Computed values

We ran rev-vdW-DF2 on HF on the bare titanium (0001) surface (coverage 0.84 per nm², reacted: split into F (on Ti) and H (on Ti), 1 F-H bond opened) (remark: the same calculation in r2SCAN+rVV10 missed its lab check; the program warned about an electronic state) and found that its reactive chemisorption energy, gas-phase reference (negative = exothermic) is -3.92 eV.
We ran rev-vdW-DF2//r2SCAN+rVV10 on NH2 adsorbed on Si(111), with one Cl on each top Si atom (coverage 0.87 per nm², reacted: its N on 2 Si, inserted into a surface bond, and in the surface 1 Si-Si bond opened) (remark: not checked against measurements; electrons probably enter the slab's conduction band, so it's sensitive to the cell and method; other products may be lower) and found that its reactive chemisorption energy, gas-phase reference (negative = exothermic) is -1.51 eV.
When HfCp2Me2 adsorbed on Ru(0001), with a quarter layer of O in hcp hollows (2×2) (coverage 0.99 per nm², reacted: split into HfC11H13 (on O) and CH3 (on Ru), 1 Hf-C bond opened) is calculated with rev-vdW-DF2 (remark: not checked against measurements; other products may be lower), the reactive chemisorption energy, gas-phase reference (negative = exothermic) is -2.26 eV.
We ran r2SCAN+rVV10 on acetylacetone (enol) adsorbed on fluorinated bixbyite Y2O3(111), with 3.1 bridging F per nm² (coverage 0.52 per nm², reacted: split into C5H7O2 (on Y) and H (on O), 1 O-H bond opened) (remark: not checked against measurements; other products may be lower) and found that its reactive chemisorption energy, gas-phase reference (negative = exothermic) is -2.65 eV.
We ran HSE06-D3//r2SCAN+rVV10 on F2 on the fluorinated (001) surface of monoclinic HfO2 carrying 7.6 bridging F atoms per nm² (coverage 0.95 per nm², reacted: split into 2 × F (on Hf), 1 F-F bond opened) (remark: not checked against measurements; one of several forms of this termination; the surface is metastable, as it has a lower form; other products may be lower) and found that its reactive chemisorption energy, gas-phase reference (negative = exothermic) is -3.11 eV.
When trimethylsiloxy-functionalized α-cristobalite SiO2(101) (2.4 OSiMe3 and 2.4 OH per nm²) with adsorbed ClF3 (coverage 0.61 per nm², reacted: split into CH3Cl (with CH3 from the surface, unbound), CH3F (with CH3 from the surface, unbound) and 2 × F (on Si), 3 Cl-F bonds opened) is calculated with ωB97M-V//r2SCAN+rVV10 (remark: not checked against measurements; one of several forms of this termination; other products may be lower), the reactive chemisorption energy, gas-phase reference (negative = exothermic) is -9.63 eV.
When AlMe2Cl adsorbed on β-Si3N4(0001) with 6.0 Cl and 6.0 NH per nm² (coverage 0.67 per nm², reacted: split into AlCH3Cl2 (with Cl from the surface, unbound) and CH3 (on Si), 1 Al-C bond opened) is calculated with HSE06-D3//r2SCAN+rVV10 (remark: not checked against measurements; counts from the monomer, though the vapour can be largely dimers; other products may be lower), the reactive chemisorption energy, gas-phase reference (negative = exothermic) is -1.23 eV.
We ran r2SCAN+rVV10 on BuSH adsorbed on bare β-Mo2N(001) (coverage 0.69 per nm², reacted: split into C4H9S (on Mo) and H (on Mo), 1 S-H bond opened) (remark: this method missed its lab check; the surface is metastable, as it has a lower form; other products may be lower) and found that its reactive chemisorption energy, gas-phase reference (negative = exothermic) is -3.13 eV.